Calculated properties

Fm-3m Ag(100) on P4/nmm LaOBr(001), fit 2
functional: r2SCAN+rVV10 with HSE06 band edges
remark: this method failed a lab check: a barrier's change between two metals on one substrate
φ_Bn: 1.09 eV
φ_Bp: 3.94 eV

Y3Si5 on ZnTe(110)
functional: r2SCAN with HSE06 band edges
remark: this method failed a lab check: a barrier's change between two contacts on one III–V crystal; this method failed a lab check: a barrier's change between two nitrides or other such compounds on Si or Ge
φ_Bn: 0.951 eV
φ_Bp: 1.01 eV

hexagonal Dy(10-10)/cubic Gd2O3(110) stack
functional: r2SCAN+rVV10 with HSE06 band edges
remark: this method failed a lab check: a barrier's change between two metals on one substrate; 4f levels left out
φ_Bn: 0.923 eV
φ_Bp: 4.47 eV

orthorhombic NiSi(001)/tetragonal CaO2(001) stack
functional: r2SCAN+rVV10 with HSE06 band edges
remark: this method failed a lab check: a barrier's change between two metals on one substrate
φ_Bn: 4.29 eV
φ_Bp: 0.822 eV

ZnSe(110) covered by CaSi
functional: r2SCAN with HSE06 band edges
remark: this method failed a lab check: a barrier's change between two contacts on one III–V crystal; this method failed a lab check: a barrier's change between two nitrides or other such compounds on Si or Ge
φ_Bn: 0.123 eV
φ_Bp: 2.17 eV

tetragonal Y2BiO2(001)/hexagonal MgTe(11-20) stack, lattice match 3
functional: r2SCAN+rVV10 with HSE06 band edges
remark: this method failed a lab check: a barrier's change between two metals on one substrate
φ_Bn: 1.36 eV
φ_Bp: 1.76 eV

CsCl-type HoHg(110)/cubic YNiBi(110) stack
functional: r2SCAN+rVV10 with HSE06 band edges
remark: this method failed a lab check: a barrier's change between two metals on one substrate; 4f levels left out
φ_Bn: 0.108 eV
φ_Bp: 0.111 eV

hexagonal Nb4AlC3(0001)/tetragonal RbN3(100) stack
functional: r2SCAN+rVV10 with HSE06 band edges
remark: this method failed a lab check: a barrier's change between two metals on one substrate
φ_Bn: 1.57 eV
φ_Bp: 3.99 eV